We ran MACE-MPA-0 (machine-learned potential) on Ag₂ZnGeTe₄ (I4̄, #82) (+1.2% shear strain between [100] and [001]) and found that its lowest zone-centre optic mode frequency (negative when imaginary) is 31.10 cm^-1. We ran HSE06 hybrid DFT on Sr₂HfZr₂O₈ (C2/m, #12) and found that its maximum phonon frequency at Γ (simulation cell) is 663.8 cm^-1 and its E_mix (ref. Sr₂Hf₃O₈ and Sr₂Zr₃O₈, both C2/m) is -1.903 meV per atom. When AgSnGaF₆ (P312, #149) (on the lattice of NaSnGaF6) is calculated with DD-RSH-CAM, the calculated bandgap energy is 5.8 eV. We ran PET-OMat-S (machine-learned potential) on LaHgHfAs₃ (P2₁/m, #11) and found that its polycrystalline shear modulus in the Voigt-Reuss-Hill approximation is 30.05 GPa, its modulus of elasticity (Hill average) is 77.18 GPa, its maximum phonon frequency at Γ (simulation cell) is 210.8 cm^-1, its Poisson's ratio νH in the Hill approximation is 0.284, its longitudinal wave velocity of the polycrystalline aggregate is 3.385 km s⁻¹ and its transverse acoustic velocity vT in polycrystalline form is 1.858 km s⁻¹.